First-principles data

Task: estimate the r2SCAN result for claudetite (As$_{2}$O$_{3}$) (#14).
Answer: electronic permittivity by r2SCAN 3.75

Q: What does r2SCAN give for the (010) surface of ZnGeP2 (Pna21)?
A: The surface energy is 0.77 J/m2.

Task: estimate the r2SCAN result for the (0001) Tm$_{6}$BiO$_{12}$ surface (#148).
Answer: work function 6.44 eV

Task: estimate the Boltzmann equation in the hybrid HSE06 result for delafossite LaCuO2 (R-3m) (temperature: 300).
Answer: mean lattice thermal conductivity in HSE06 at 300 K 18.2 W/(m K), lattice thermal conductivity in its worst direction at 300 K by the Boltzmann equation in HSE06 14.56 W/(m K), ratio of the best direction's lattice thermal conductivity to the worst's at 300 K by the Boltzmann equation in HSE06 1.75, mean width of the phonons, as a share of their frequency, at 300 K by the Boltzmann equation in HSE06 2.61 % and share of the lattice thermal conductivity that is tunnelling between modes at 300 K by the Boltzmann equation in HSE06 0.89 %